First-principles data

With r2SCAN meta-GGA, we obtain for Ga2 Y1 Zn1 (P4/nmm, #129) a density of states within about 0.2 eV of the Fermi energy of 0.511 states/eV per atom. Calculations on Cl6 Cs1 Hg1 In1 (P312, #149) with PET-OMat-S (machine-learned potential) yield a lowest zone-centre optic mode frequency (negative when imaginary) of 35.06 cm-1. Calculations on gamma′-trinickel aluminide (+0.8% uniaxial strain along [111]) with DFT (PBEsol) yield an atomic volume of 10.9 Å³/atom. Calculations on Hf3PtS4Te4 (P2/m) (+3% biaxial strain in the (100) plane) with rev-vdW-DF2 yield a density of states within about 0.4 eV of the Fermi energy of 0.309 states/eV per atom, a strain energy of 14.18 meV per atom and an average of the two in-plane principal stresses (tension taken as positive) of 2.905 GPa. Calculations on CoNiGa2 (Pm) with r2SCAN meta-GGA yield a density of states within about 0.2 eV of the Fermi energy of 0.473 states/eV per atom and a mean Fermi velocity ⟨v_F⟩ of 4.325 10⁵ m/s. With DFT-LDA, we obtain for Ca2 O4 Pt1 (Cmmm, #65) (remark: doubtful: it includes the strain energy of another functional's geometry) a formation energy from the elements of -2.34 eV per atom. With r2SCAN meta-GGA, we obtain for Li3 Np1 S4 (C2/c, #15) a largest local spin magnetic moment μ_spin of 2.586 Bohr magnetons. Calculations on Al3 As7 Ga3 In1 (R3m, #160) (on the lattice of InGa3Al3P7) with HSE03+SOC yield a theoretical band-gap energy of 1.12 eV. With PET-OMat-S (machine-learned potential), we obtain for Ge4 Nb3 Ta1 Y2 (C222, #21) an atomic volume of 19.8 Å³/atom. With r2SCAN meta-GGA, we obtain for Pt3 Sc2 Zn3 Zr1 (Amm2, #38) a density of states within about 0.2 eV of the Fermi energy of 0.716 states/eV per atom. Calculations on Li4WO5 (I4) with DFT (PBEsol) yield an incompressibility of 73 GPa. Calculations on C7 Mo3 Si4 (R3m, #160) (at 7.5 GPa) with DFT (PBEsol) yield an atomic volume of 10.9 Å³/atom. With N12, we obtain for As4 La1 Sc3 Se4 (Pm, #6) (+0.75% biaxial strain in the (010) plane) an atomic volume of 20.4 Å³/atom. Calculations on Ga1 N5 Sc2 Y2 (R-3m, #166) with HSE06 hybrid DFT yield a theoretical direct band gap of 2.114 eV, a G_H of 99.41 GPa, a Young's modulus (Voigt–Reuss–Hill average) of 255.2 GPa, an elastic stiffness coefficient c11 of 353.6 GPa, an elastic stiffness coefficient c12 of 140.7 GPa and an elastic stiffness coefficient c13 of 93.19 GPa. Calculations on zinc telluride (ZnTe) (P4_2/mnm, #136) (+4.5% shear strain between [110] and [001]) with Hartree-Fock yield a median of the energy distribution of optical transitions of 11.51 eV. Calculations on CuTa2Sb3 (P-4m2) with DFT (PBEsol) yield an atomic volume of 19.2 Å³/atom. Calculations on Al7 As6 Ga1 P2 (Pm, #6) with DFT (PBEsol) yield a formation energy from the elements of -0.44 eV per atom. With r2SCAN meta-GGA, we obtain for Al2 Ir2 Mn1 Nb2 Ni1 (P-4m2, #115) a density of states within about 0.2 eV of the Fermi energy of 0.502 states/eV per atom. With LAK, we obtain for Pt7Ge (Fm-3m) (remark: doubtful: it includes the strain energy of another functional's geometry) a formation energy from the elements of -0.08 eV per atom. With HSEsol, we obtain for manganese silicon telluride (Mn3Si2Te6) (P-31c, #163) (remark: not the ground state) a net magnetic moment μ of 1.36 μ_B/atom. Calculations on molybdenum diarsenide (MoAs2) (Cmc2_1, #36) (-2% biaxial strain in the (001) plane) with PET-OMat-S (machine-learned potential) yield a strain energy of 11.93 meV per atom and an average of the two in-plane principal stresses (tension taken as positive) of -5.768 GPa. With MS0, we obtain for C1 Ge1 Sn6 (R3m, #160) (at 8 GPa) a density of states within about 0.2 eV of the Fermi energy of 0.305 states/eV per atom. With r2SCAN meta-GGA, we obtain for Au6 Mg1 Pd1 (I4/mmm, #139) (-2.4% biaxial strain in the (001) plane, other dimensions held) a spectral reflectance at 589 nm of 63.84 %, a refractive index at 589 nm of 1.626, an extinction coefficient at 589 nm of 3.330, a refractive index at 193 nm of 1.435 and an extinction coefficient at 193 nm of 1.525. Calculations on RbAgC2 (P42/mmc) with HSE06 hybrid DFT yield a photon energy at which the absorption coefficient reaches 10 μm⁻¹ of 4.195 eV, a spectral reflectance at 589 nm of 7.694 %, a refractive index at 589 nm of 1.768, an extinction coefficient at 589 nm of 0.000, a refractive index at 193 nm of 1.403 and an extinction coefficient at 193 nm of 0.547. Calculations on Au1 Cs3 P1 Rb2 Sb1 (R3m, #160) with PET-OMAD-S (machine-learned potential) yield a lowest zone-centre optic mode frequency (negative when imaginary) of 31.87 cm-1. With DFT (PBEsol), we obtain for Pt8 Rh1 (I4/mmm, #139) (-0.75% uniaxial strain along [001]) a density of states within about 0.2 eV of the Fermi energy of 1.834 states/eV per atom, a strain energy of 0.394 meV per atom and a uniaxial stress (tension positive) of -1.301 GPa. With HSE06+D3, we obtain for S3 Sb4 Se2 Te1 (P3m1, #156) (+0.75% uniaxial strain along [1-100]) an a of 3.995 angstrom, a lattice constant c of 19.62 angstrom, a density of 5.347 g cm⁻³, an average nearest-neighbour interatomic distance of 2.774 angstrom, a distance from sulfur to the closest atom in its first coordination shell of 2.643 angstrom and a d_max from S to its first coordination shell of 2.899 angstrom. With DFT (PBEsol), we obtain for Pt1 Rh6 Zn1 (Cmmm, #65) a theoretical band-gap energy of 0.00 eV. With r²SCAN+SOC, we obtain for Bi2 Sb1 Te4 (Imma, #74) (remark: doubtful: it includes the strain energy of another functional's geometry) a formation energy from the elements of -0.10 eV per atom. With OFR2, we obtain for VNb3Mo3Al (R3) a density of states within about 0.2 eV of the Fermi energy of 0.700 states/eV per atom. Calculations on F6 In1 Ru1 (R-3m, #166) with DFT (PBEsol) (remark: not the ground state; doubtful) yield an a of 7.586 angstrom and a lattice constant c of 7.390 angstrom. Calculations on Cr1 F6 Sr1 (Fm-3m, #225) with PET-OMat-S (machine-learned potential) yield a lowest zone-centre optic mode frequency (negative when imaginary) of -32.04 cm-1.